Calculated properties

CoNiSi₄ (R3̄m) (-1.6% axial strain in the [0001] direction) was studied in r2SCAN meta-GGA, where its near-Fermi-level density of states (DOS, window half-width ≈ 0.4 eV) equals 0.186 states/eV per atom.

In₅AlSb₆ (Immm) was studied in DFT (PBEsol), where its near-Fermi-level density of states (DOS, window half-width ≈ 0.4 eV) equals 0.479 states/eV per atom.

NbW₂CN₂ (P3m1) (at 2 GPa) was studied in BLYP, where its near-Fermi-level density of states (DOS, window half-width ≈ 0.4 eV) equals 0.514 states/eV per atom.

Within PBE+D3(BJ), Mo3ReS8 (P-6m2) is found to have a near-Fermi-level density of states (DOS, window half-width ≈ 0.4 eV) of 0.254 states/eV per atom.

Within r2SCAN meta-GGA, HfTi₃N₂ (Pmn2₁) (+2.4% equibiaxial strain in (001)) is found to have a near-Fermi-level density of states (DOS, window half-width ≈ 0.4 eV) of 0.495 states/eV per atom, an energy difference ΔE with respect to the unstrained lattice of 15.27 meV atom⁻¹ and a half-trace of the in-plane stress tensor (compression negative) of 7.856 GPa.

LaTi₂NbO₇ (Cmcm) (in the unit cell of LaY₂NbO₇) was studied in optB88-vdW (remark: doubtful), where its near-Fermi-level density of states (DOS, window half-width ≈ 0.4 eV) equals 0.525 states/eV per atom and its spin polarization P close to the Fermi level equals 55.60 %.

Pt₄S₃Se₅ (P3m1) (shear strain of +1.5% between the [0001] and [11̄00] directions) was studied in optB88-vdW, where its near-Fermi-level density of states (DOS, window half-width ≈ 0.4 eV) equals 0.180 states/eV per atom, its energy difference ΔE with respect to the unstrained lattice equals 0.335 meV atom⁻¹ and its σ_shear equals 0.338 GPa.

Within DFT-LDA, P (Cmce) is found to have a near-Fermi-level density of states (DOS, window half-width ≈ 0.4 eV) of 0.093 states/eV per atom and a maximum phonon frequency at Γ (simulation cell) of 445.7 1/cm.

Within DFT (PBEsol), LuCo4B (P6/mmm) (spins ferromagnetic) is found to have a near-Fermi-level density of states (DOS, window half-width ≈ 0.4 eV) of 1.141 states/eV per atom, a spin polarization P close to the Fermi level of -51.42 % and a highest spin moment of any atom of 1.545 μB.

Within SCAN, W3MoSe2Te6 (Pm) (-4.5% biaxial strain in the (001) plane) is found to have a near-Fermi-level density of states (DOS, window half-width ≈ 0.4 eV) of 0.258 states/eV per atom.

Within DFT (PBEsol), SnCd5O6 (P31m) is found to have a near-Fermi-level density of states (DOS, window half-width ≈ 0.4 eV) of 0.110 states/eV per atom.

Within GFN1-xTB (tight binding), NbMo3S8 (P-6m2) (-0.75% uniaxial strain along [0001]) (remark: doubtful: it relaxed to a cell whose proportions differ from the given one's by over 8%) is found to have a near-Fermi-level density of states (DOS, window half-width ≈ 0.4 eV) of 0.228 states/eV per atom, an energy difference ΔE with respect to the unstrained lattice of 0.277 meV atom⁻¹ and a σ_uniaxial (tensile > 0) of -0.687 GPa.

Within DFT (PBE), TiMo2SnS8 (C2/m) (+1.5% uniaxial strain along [100]) is found to have a near-Fermi-level density of states (DOS, window half-width ≈ 0.4 eV) of 0.474 states/eV per atom.

WReSe₄ (P2₁/m) (at 2 GPa) was studied in PBE+D3(BJ), where its near-Fermi-level density of states (DOS, window half-width ≈ 0.4 eV) equals 0.319 states/eV per atom.

rock-salt ZrN was studied in DFT (PBE), where its near-Fermi-level density of states (DOS, window half-width ≈ 0.4 eV) equals 0.319 states/eV per atom.

Within DFT (PBE), K₂Sr₈Si₃S₅ (Fmm2) (at 0.5 GPa) (remark: doubtful: the average over energy may be far from the value at the Fermi level itself, and can even change the other way) is found to have a near-Fermi-level density of states (DOS, window half-width ≈ 0.4 eV) of 0.470 states/eV per atom.